{"formula": "monoclinic ZrHf2N4", "sg": "C2/m", "xc": "r²SCAN-L", "energy relative to the composition-weighted average of Hf3N4 and Zr3N4 in their C2/m forms [meV per atom]": 3.922}